Simulation summary

According to DFT (PBEsol), VAu2 (Cmcm) (-1% biaxial strain parallel to (001)) has a calculated VBM–CBM gap of 0.00 eV.

According to WC, MnRu4Pb3 (I4/mmm) has a calculated VBM–CBM gap of 0.00 eV.

According to DFT-LDA, CaH2 (P42/mnm) has a calculated VBM–CBM gap of 2.34 eV.

According to PBEsol+DMFT, AlB2-type molybdenum diboride (-3% biaxial strain parallel to (11-20)) has a calculated VBM–CBM gap of 0.00 eV. Measurements on unstrained MoB2 (hexagonal, P6/mmm) find a band gap of 0 eV (metallic, no gap).